DFT results

r²SCAN ΔSCF on r²SCAN+rVV10 geometries run on β-Si3N4(0001) surface with 6.0 NH2 and 6.0 NH groups per nm², surface N atom (bonded to 2 H and Si, and to Sn of the adsorbate; donating 2 H bonds to N; 0.1 Å below the adsorbate-free surface's top heavy atom) beside intact adsorbed SnCl4, adsorbate coverage of 0.67 per nm² (remark: its lab check passed, but had no case like this) finished: EB(N 1s) (adsorbate-free surface E_vac = 0, calibrated to one experimental line) = 403.07 eV, ΔEB(N 1s) relative to the substrate line = 2.65 eV, initial-state term of ΔEB(N 1s) relative to the substrate line = 2.40 eV, N 1s XPS shift due to final-state effects, measured from the substrate's own peak = 0.25 eV
ωB97M-V//ωB97X-D3(BJ) run on gas-phase electron–SiHFCl collision process yielding the SiHF⁺ fragment ion, a neutral Cl atom and 2 free electrons (remark: not checked against measurements) finished: minimum energy thermochemically required for the reaction at 0 K = 12.71 eV
HSE06 ΔSCF run on amorphous HfO2 film on amorphous Al2O3, O atom (bonded to 4 Hf at 2.11 to 2.53 Å; 4.5 Å from the defect's centre; 3.4 Å into the amorphous HfO2 from the interface) at an O vacancy (charge +2; 4.1 Å into the amorphous HfO2 from the interface) in a stack (remark: atoms' shifts narrowly missed their lab check; one small model of the interface) finished: O 1s core-level shift with respect to the mean binding energy in the interior of a-HfO2 without the defect = 0.02 eV
RPBE run on barium (Im-3m, no. 229) (remark: the structure isn't fully relaxed) finished: cell parameter a = 5.155 angstrom; vs observed: a = 5.025 Å (cI2)